We ran r2SCAN on r2SCAN+rVV10 geometries on an N atom (bonded to 2 C and Hf, and to Zn of the surface) of intact adsorbed HfCp(NMe2)3 on ZnO(0001) (wurtzite, hydroxylated, 5.6 bridging OH/nm²) (adsorbate coverage of 0.92 per nm²) (remark: the slab has an unscreened polarization field; partly dissociated, with a bond stretched by over 18%; a bond of the surface opens) and found that its Bader charge of N (ground state) is -1.23 e, its Bader charge of N (with the core hole, counting its charge) is -1.19 e and its adsorbate's gain of Bader electrons with the core hole (which overstates the charge transfer) is 0.23.
When B on Al's site next to Mg on Al's site in wurtzite AlN (P63mc) (charge -1, atom: N with 1 B at 1.59 Å, 2 Al at 1.89 to 1.90 Å and 1 Mg at 2.07 Å, 1.6 Å from the defect) is calculated with r²SCAN, the Bader charge of N (ground state) is -2.32 e and the change in the Bader charge of N (from the perfect crystal) is 0.08 e.
We ran r2SCAN on r2SCAN+rVV10 geometries on a surface N atom (bonded to 3 Si; 2.0 Å below the adsorbate-free surface's top heavy atom; one of 2 alike) beside intact adsorbed BCl3 on clean β-Si3N4(10-10) surface (adsorbate coverage of 0.76 per nm²) (remark: at best metastable, as a reacted form is lower; a bond of the surface opens) and found that its Bader charge of N (ground state) is -2.31 e, its Bader charge of N (with the core hole, counting its charge) is -1.75 e and its range of the initial-state N 1s shifts over the like atoms (highest less lowest) is 0.06 eV.
We ran r2SCAN on r2SCAN+rVV10 geometries on an N atom (in C9H17N2Zr; bonded to 2 C and Zr, and to Ga of the surface) of the adsorbed product of the step O-H* + ZrCp(NMe2)3 → O-Zr(C5H5)(NMe2)2* + HNMe2 on hydroxylated β-Ga2O3(010) (5.8 terminal OH/nm², 5.8 bridging OH/nm²) (adsorbate coverage of 0.73 per nm²) (remark: the product may have lower forms) and found that its Bader charge of N (ground state) is -1.25 e, its Bader charge of N (with the core hole, counting its charge) is -1.19 e and its adsorbate's gain of Bader electrons with the core hole (which overstates the charge transfer) is 0.25.
We ran r²SCAN on Be on B's site next to a vacancy of N in h-BN (P63/mmc) (at the measured lattice, charge 0) (remark: the vacancy's electrons may be shared out unevenly) and found that its Bader charge of N (one atom 3.4 Å from the defect's centre) is -2.22 e, its Bader charge of B (one atom 3.6 Å from the defect's centre) is 2.23 e and its Bader charge of N (one atom 3.7 Å from the defect's centre) is -2.22 e.
We ran r2SCAN on r2SCAN+rVV10 geometries on an N atom (bonded to 2 C, and to Al of the surface) of intact adsorbed pyridine on Al2O3(1-102) (α phase, hydroxylated, terminal OH: 4.1 nm⁻², bridging OH: 4.1 nm⁻²) (adsorbate coverage of 0.82 per nm²) and found that its Bader charge of N (ground state) is -1.45 e, its Bader charge of N (with the core hole, counting its charge) is -1.27 e and its adsorbate's gain of Bader electrons with the core hole (which overstates the charge transfer) is 0.17.
When a surface N atom (bonded to 2 H, and to W of the adsorbate; 3.4 Å above the adsorbate-free surface's top heavy atom) beside reacted WF6 (split into F5H2NW (with NH2 from the slab, on Hf and O) and F (on Hf)) on aminated monoclinic HfO2(001), with 3.8 bridging NH2 and 3.8 bridging OH per nm² (coverage 0.95 per nm²) is calculated with r2SCAN on r2SCAN+rVV10 geometries (remark: the surface is metastable, as it has a lower form; other products may be lower; less sure, as electrons probably drifted into a level that the hole pulls down), the Bader charge of N (with the core hole, counting its charge) is -1.25 e.
When N at a vacancy trap on the Ru sublattice of RuTi (Pm-3m, cubic) (N coordinated by 1 Ru and 4 Ti) is calculated with r²SCAN, the Bader charge of N is -1.51 e and the Bader volume of N is 10.8 Å³.
When an N atom (bonded to 2 H and C, and to Mo of the surface; donating an H bond to O) of intact adsorbed (3-aminopropyl)triethoxysilane on bare Mo(110) (coverage 0.65 per nm²) is calculated with r2SCAN on r2SCAN+rVV10 geometries, the Bader charge of N (ground state) is -1.26 e, the Bader charge of N (with the core hole, counting its charge) is -1.31 e and the adsorbate's gain of Bader electrons with the core hole (which overstates the charge transfer) is 0.51.
We ran r2SCAN on r2SCAN+rVV10 geometries on an N atom (in C8H26HfN4; bonded to 2 C and Hf; one of 2 alike) of reacted Hf(NMe2)4 (turned into C8H26HfN4 (with H2 from the slab, on O)) on hydroxylated (001) surface of monoclinic ZrO2 with 7.5 bridging OH groups per nm² (adsorbate coverage of 0.93 per nm²) (remark: other products may be lower) and found that its Bader charge of N (ground state) is -1.28 e, its Bader charge of N (with the core hole, counting its charge) is -1.20 e, its adsorbate's gain of Bader electrons with the core hole (which overstates the charge transfer) is 0.16 and its range of the initial-state N 1s shifts over the like atoms (highest less lowest) is 0.15 eV.
We ran r²SCAN on an N atom (bonded to 4 Ti at 1.97 to 2.23 Å and 1 La at 2.36 Å; bonded to the added La; in the electrode's outer plane) at La on Ti's site (1.0 Å outside the electrode's outer plane) in a stack of m-HfO2(010) with TiN(001) top and bottom electrodes (remark: one small model of the interface; the stack has a lower, rebuilt form; includes a wider rearrangement of the stack) and found that its Bader charge of N (ground state) is -1.69 e.
When Mg on Al's site next to N on O's site in rhombohedral LaAlO3 (R-3c) (charge +2, atom: N with 2 O at 1.46 to 1.51 Å, 1 Al at 1.84 Å and 2 La at 2.42 to 2.66 Å, part of the defect) is calculated with r²SCAN, the Bader charge of N (ground state) is -0.45 e.
We ran r2SCAN on r2SCAN+rVV10 geometries on an N atom (in NH2; bonded to 2 H, and to 2 W of the surface) of the adsorbed product of the step NH3 → NH2* + H* (NH3 dissociates at a bond to H) on pristine W(110) (adsorbate coverage of 0.88 per nm²) (remark: the product may have lower forms) and found that its Bader charge of N (ground state) is -1.38 e, its Bader charge of N (with the core hole, counting its charge) is -1.34 e and its adsorbate's gain of Bader electrons with the core hole (which overstates the charge transfer) is 0.50.
We ran r²SCAN on the (C_{N} + N_{O}) complex in sinoite (N2OSi2) (charge state +2) and found that its Bader charge of N (one atom 0.7 Å from the defect's centre) is -1.66 e, its Bader charge of Si (one atom 1.7 Å from the defect's centre) is 2.95 e, its Bader charge of Si (mean over 2 atoms 2.4 Å from the defect's centre) is 3.06 e, its Bader charge of N (one atom 2.7 Å from the defect's centre) is -2.31 e, its Bader charge of N (one atom 2.8 Å from the defect's centre) is -2.30 e and its Bader charge of O (one atom 2.8 Å from the defect's centre) is -1.62 e.
We ran r2SCAN on r2SCAN+rVV10 geometries on an N atom (bonded to 2 C, and to Ti of the surface) of intact adsorbed pyridine on hydroxylated anatase TiO2(001), with 4.7 terminal OH per nm² (coverage 0.78 per nm²) (remark: the real surface's full reconstruction is left out) and found that its Bader charge of N (ground state) is -1.35 e, its Bader charge of N (with the core hole, counting its charge) is -1.20 e and its adsorbate's gain of Bader electrons with the core hole (which overstates the charge transfer) is 0.17.
We ran r²SCAN on F on O's site next to N on O's site in cubic Sc2O3 (Ia-3) (charge 0, atom: N with 4 Sc at 2.03 to 2.10 Å, part of the defect) and found that its Bader charge of N (ground state) is -1.73 e.
We ran r²SCAN on an added nitrogen atom in amorphous Ta75Si25 (one cell, ground-state site, nearest neighbors Ta at 2.09, 2.11, 2.17, 2.18, 2.26 and 2.26 Å) (remark: a learned potential made the glass) and found that its Bader charge of N is -1.74 e, its rough partial volume of N is 4.6 Å³ and its largest displacement of a host atom (one of Ta) is 0.44 Å.
We ran r2SCAN on r2SCAN+rVV10 geometries on an N atom (in NH2; bonded to 2 H, and to 2 Cu of the surface) of the adsorbed product of the step NH3 → NH2* + H* (NH3 dissociates at a bond to H) on bare Cu(100) (coverage 0.99 per nm²) (remark: the product may have lower forms) and found that its Bader charge of N (ground state) is -1.26 e, its Bader charge of N (with the core hole, counting its charge) is -1.23 e and its adsorbate's gain of Bader electrons with the core hole (which overstates the charge transfer) is 0.54.
When an N atom (bonded to 1 C at 1.39 Å, 2 Ti at 1.99 to 2.27 Å and 1 Ta at 2.21 Å; bonded to the added C; 1.4 Å outside the electrode's outer plane) at C on O's site (in the electrode's outer plane) in a stack of amorphous Ta2O5 between TiN(001) electrodes with 5.2 more O per nm² is calculated with r²SCAN (remark: one small model of the interface; includes a wider rearrangement of the stack; atoms move off their sites), the Bader charge of N (ground state) is -1.39 e.
When N at a vacancy trap on the Si sublattice of Si2Ti (Cmcm, orthorhombic) (lowest-energy Si site, N coordinated by 3 Si and 2 Ti) is calculated with r²SCAN, the Bader charge of N is -2.31 e and the Bader volume of N is 11.8 Å³.
We ran r2SCAN on r2SCAN+rVV10 geometries on an N atom (bonded to H and 2 C, and to Si of the surface) of intact adsorbed HNEtMe on bare CoSi2(111) slab whose topmost trilayer is Si–Co–Si (adsorbate coverage of 0.91 per nm²) and found that its Bader charge of N (ground state) is -1.34 e, its Bader charge of N (with the core hole, counting its charge) is -1.29 e and its adsorbate's gain of Bader electrons with the core hole (which overstates the charge transfer) is 0.33.
When N on O's site next to interstitial H in HfSiO4 (I41/amd) (charge +2, atom: N with 1 H at 1.03 Å, 1 O at 1.51 Å, 1 Si at 1.83 Å and 1 Hf at 2.20 Å, part of the defect) is calculated with r²SCAN, the Bader charge of N (ground state) is -1.04 e.
We ran r2SCAN on r2SCAN+rVV10 geometries on a surface N atom (bonded to 5 Ti, and to C of the adsorbate; 0.3 Å below the adsorbate-free surface's top heavy atom) beside reacted CF (split into C (on N and Ti) and F (on Ti)) on clean TiN(100) (adsorbate coverage of 0.86 per nm²) (remark: other products may be lower) and found that its Bader charge of N (ground state) is -1.81 e and its Bader charge of N (with the core hole, counting its charge) is -1.53 e.
We ran r2SCAN on r2SCAN+rVV10 geometries on a surface N atom (bonded to 3 H and Ga; donating an H bond to Br, donating an H bond to N; 0.1 Å above the adsorbate-free surface's top heavy atom) beside reacted HBr (split into Br (with no bond to the surface) and H (on N)) on GaN(10-10) with coadsorbed NH2 and H, one on each first-layer Ga and N atom, respectively (adsorbate coverage of 1.01 per nm²) (remark: other products may be lower) and found that its Bader charge of N (ground state) is -1.38 e and its Bader charge of N (with the core hole, counting its charge) is -1.34 e.